Simulation summary

* tetragonal CoPtFeMn (110) surface (space group P4mm, no. 99), 4.0 Å thick film: PET-OMat-S (machine-learned potential) surface energy per unit area 1.90 J m⁻²
* rock-salt ZrN (space group Fm-3m), (001) surface, 6.9 Å film: DFT-PBE surface energy per unit area 1.36 J m⁻²
* LN-type TiZnO₃ (112̄0) surface, 5.1 Å thick film: DFT-PBE surface energy per unit area 0.90 J m⁻²
* B2 YMg (110) surface, 16.1 Å thick film: DFT-r2SCAN (remark: doubtful: it includes the strain energy of another functional's geometry) surface energy per unit area 1.07 J m⁻²
* rock-salt NbC (space group Fm-3m), (001) surface, 11.2 Å film: MACE-MPA-0 (machine-learned potential) surface energy per unit area 1.56 J m⁻²; vs observed: NbC (Fm-3m): mean surface energy = 2.35 J/m²
* GaVC2 (space group P63mc), (11-20) surface, 6.6 Å film: PW91 (remark: doubtful: it includes the strain energy of another functional's geometry) surface energy per unit area 1.79 J m⁻²
* tetragonal ordered Hf₀.₅Zr₀.₅N (110) surface (space group P4/mmm, no. 123), 11.3 Å thick film: MACE-MPA-0 (machine-learned potential) surface energy per unit area 1.40 J m⁻²
* trigonal ZrCu₂P₂ (0001) surface (space group P3̄m1, no. 164), 18.3 Å thick film: MS2 (remark: doubtful: it includes the strain energy of another functional's geometry) surface energy per unit area 0.77 J m⁻²
* orthorhombic PdSeS (100) surface (space group Pca2₁, no. 29), 8.7 Å thick film: DFT-r2SCAN (remark: doubtful: it includes the strain energy of another functional's geometry) surface energy per unit area 0.62 J m⁻²
* TaNbSb2 (space group Imm2), (010) surface, 9.3 Å film: DFT-PBEsol surface energy per unit area 1.97 J m⁻²
* orthorhombic WCoP (010) surface (space group Pnma, no. 62), 7.4 Å thick film: BLYP (remark: doubtful: it includes the strain energy of another functional's geometry) surface energy per unit area 1.86 J m⁻²
* rhombohedral ScInNP (112̄0) surface (space group R3m, no. 160), 3.8 Å thick film: DFT-PBEsol surface energy per unit area 0.52 J m⁻²
* rock-salt HfC (space group Fm-3m), (110) surface, 9.9 Å film: PET-OMat-S (machine-learned potential) surface energy per unit area 3.32 J m⁻²; vs observed: HfC (phase not stated): mean surface energy = 1.825 J/m² (1773 K, multiphase equilibrium)
* orthorhombic Ga₂Zr (010) surface (space group Cmmm, no. 65), 13.0 Å thick film: PET-OMat-S (machine-learned potential) surface energy per unit area 1.18 J m⁻²
* orthorhombic PdPtSi₂ (010) surface (space group Pmc2₁, no. 26), 18.3 Å thick film: vdW-DF (remark: doubtful: it includes the strain energy of another functional's geometry) surface energy per unit area 1.69 J m⁻²
* Ca2Cl3Br (space group P-6m2), (11-20) surface, 7.1 Å film: DFT-PBEsol surface energy per unit area 0.13 J m⁻²